First-principles data

Formula; Space group; System; Functional; Remark; Result
ordered Cd₀.₇₅Zn₀.₂₅Se; #38; Sb_Cd (site 2 of 2), 1 out of 12; PBEsol; -; "calculated largest energy gap near the Fermi level 0.925 eV; calculated E_LUMO − E_HOMO 0.000 eV"
Cu₃ScIn₂O₆; #12; -; AM05; doubtful; hole conductivity effective mass (directional harmonic mean) 3.127 m0